1. CsNa2TaSe3O in Cm: HSE06 average electron effective mass 1.21 m0
2. ordered In0.5Al0.5As0.75Sb0.25 in Fmm2, cell parameters taken from In2Ga2As3Sb: PBEsol average electron effective mass 0.05 m0
3. ordered Cd0.25Zn0.75Se0.125S0.125Te0.75 in Cm: PBEsol average electron effective mass 0.09 m0
4. Sn2ZrPbO6 in P4mm, external pressure of 2.5 GPa: LDA average electron effective mass 0.37 m0
5. Na2SeCl2Br4 in I4/m: TM average electron effective mass 0.78 m0
6. KTlCdZrS4 in I222: TASK average electron effective mass 1.03 m0
7. B5PAs3Sb in R3m: r2SCAN average electron effective mass 0.31 m0
8. BeMg2SSe2 in Imm2: PBEsol average electron effective mass 0.24 m0